DFT results

LAK on r2SCAN geometries run on amorphous InGaZnO4 generated with a cooling rate of 3 K/ps, 96 O atoms, sample 5, generated by quenching, no defect introduced (remark: such values missed their lab check; a learned potential made the glass) finished: site-averaged absolute value of C_Q for ¹⁷O (all O sites) = 3.51 MHz, ⟨abs(C_Q)⟩ of ¹⁷O over the 50 sites with 3 metal–O bonds each = 4.23 MHz, ⟨abs(C_Q)⟩ of ¹⁷O over the 45 sites with 4 metal–O bonds each = 2.75 MHz